According to Stillinger-Weber (force field), Cd3SeTe2 (space group #44) has a G_Hill of 22.88 GPa, a Young's modulus (Voigt–Reuss–Hill average) of 58.86 GPa, a Poisson's ratio (Voigt–Reuss–Hill average) of 0.286, a speed of sound (longitudinal, polycrystalline) of 3.614 km/s, an aggregate shear-wave velocity VS of 1.977 km/s and a Debye temperature from elastic wave velocities of 207.3 K.
According to MACE-MPA-0 (machine-learned potential), ScHf2NbO8 (space group Cmm2) has a G_Hill of 92.01 GPa, a Young's modulus (Voigt–Reuss–Hill average) of 237.9 GPa, a Poisson's ratio (Voigt–Reuss–Hill average) of 0.293, a speed of sound (longitudinal, polycrystalline) of 6.761 km/s, an aggregate shear-wave velocity VS of 3.657 km/s and a Debye temperature from elastic wave velocities of 523.2 K.
At the SevenNet-l3i5 (machine-learned potential) level, ordered Mg0.25Hg0.75O (space group #6) shows a G_Hill of 16.26 GPa and a Young's modulus (Voigt–Reuss–Hill average) of 46.00 GPa.
At the PET-OMat-S (machine-learned potential) level, LiAgV2O4 (space group #10) shows a G_Hill of 24.65 GPa, a Young's modulus (Voigt–Reuss–Hill average) of 69.25 GPa, a Poisson's ratio (Voigt–Reuss–Hill average) of 0.405, a speed of sound (longitudinal, polycrystalline) of 5.738 km/s, an aggregate shear-wave velocity VS of 2.297 km/s and a Debye temperature from elastic wave velocities of 334.0 K.
Experimentally, Ga0.5Al0.5Sb (alloy, F-43m) has a Knoop hardness of 335 kgf/mm² (polycrystal). According to PET-OMAD-S (machine-learned potential), ordered Ga0.5Al0.5Sb (space group #216) has a G_Hill of 27.69 GPa, a Young's modulus (Voigt–Reuss–Hill average) of 69.65 GPa, a maximum zone-centre vibrational frequency of the computational cell of 334.7 cm-1, an energy relative to the P-4m2 ordering of -1.017 meV/atom, a Poisson's ratio (Voigt–Reuss–Hill average) of 0.258 and a Vickers hardness (empirical model) of 4.181 GPa.
At the PET-OMAD-S (machine-learned potential) level, Mg2Cd2S3Se (space group Cmmm) shows a G_Hill of 40.17 GPa, a Young's modulus (Voigt–Reuss–Hill average) of 102.0 GPa, a Poisson's ratio (Voigt–Reuss–Hill average) of 0.269, a speed of sound (longitudinal, polycrystalline) of 5.142 km/s, an aggregate shear-wave velocity VS of 2.890 km/s and a Debye temperature from elastic wave velocities of 356.6 K.
Experimentally, MnS (α, Fm-3m) has an ordered moment of 5 μB (for Mn, low temperature, neutron diffraction). At the r2SCAN level, MnS (space group Cmc21) shows a G_Hill of 17.42 GPa, a Young's modulus (Voigt–Reuss–Hill average) of 47.65 GPa, a largest on-site spin moment of 4.137 μ_B, a Poisson's ratio (Voigt–Reuss–Hill average) of 0.368, a speed of sound (longitudinal, polycrystalline) of 4.968 km/s and an aggregate shear-wave velocity VS of 2.271 km/s.
Measurements on Sn3N4 (γ, spinel, Fd-3m) find a shear modulus of 64 GPa (nanoindentation). According to PBEsol, β-Sn3N4 (space group P63/m) has a G_Hill of 32.12 GPa, a Young's modulus (Voigt–Reuss–Hill average) of 88.07 GPa, an elastic stiffness c11 of 143.0 GPa, an elastic stiffness c12 of 106.4 GPa, an elastic stiffness c13 of 69.95 GPa and an elastic stiffness c33 of 256.6 GPa.
According to PBEsol, Cu2InAlSe4 (space group #164) has a G_Hill of 12.09 GPa, a Young's modulus (Voigt–Reuss–Hill average) of 33.91 GPa, an elastic stiffness c11 of 71.55 GPa, an elastic stiffness c12 of 31.19 GPa and an elastic stiffness c13 of 42.24 GPa.
At the PBEsol level, ScInO3 (space group R3c) shows a G_Hill of 70.41 GPa, a Young's modulus (Voigt–Reuss–Hill average) of 186.3 GPa, an elastic stiffness c11 of 293.9 GPa, an elastic stiffness c12 of 153.8 GPa and an elastic stiffness c13 of 119.0 GPa.
According to PET-MAD-S 1.6 (machine-learned potential), Ti3Nb2N5 (space group #166) has a G_Hill of 126.7 GPa, a Young's modulus (Voigt–Reuss–Hill average) of 326.1 GPa, an elastic stiffness c11 of 411.4 GPa, an elastic stiffness c12 of 146.5 GPa, an elastic stiffness c13 of 202.8 GPa and an elastic stiffness c33 of 368.3 GPa.
At the PET-OMat-S (machine-learned potential) level, CoPtAl2 (space group #123) shows a G_Hill of 44.48 GPa, a Young's modulus (Voigt–Reuss–Hill average) of 123.0 GPa, an elastic stiffness c11 of 184.2 GPa, an elastic stiffness c12 of 169.3 GPa, an elastic stiffness c13 of 163.9 GPa and an elastic stiffness c33 of 210.9 GPa.